DFT results

| Compound | Case | Theory | Remark | Bader charge of Al (ground state) [e] | Bader charge of Al (with the core hole, counting its charge) [e] | Adsorbate's gain of Bader electrons with the core hole (which overstates the charge transfer) |
|---|---|---|---|---|---|---|
| a-Al$_2$O$_3$ (7.2 OH/nm²) | Al atom (bonded to O and 2 C, and to O of the surface) of intact adsorbed AlMe2(OiPr), coverage 0.90 per nm² | r2SCAN on r2SCAN+rVV10 geometries | one small patch, and a learned potential made the glass; the surface is metastable, as it has a lower form; a bond of the surface opens | 2.37 | 2.56 | 0.17 |